crystal	symmetry	case	theory	maximum dynamically screened moment of a d shell in the paramagnetic state [Bohr magnetons]	highest instantaneous on-site magnetic moment of the d electrons [Bohr magnetons]	m*/m_band
CaNi2Sb2O4Se2	I4/mmm	uniaxially strained by -1.2% along [110]	PBEsol+DMFT	0.130	1.022	1.373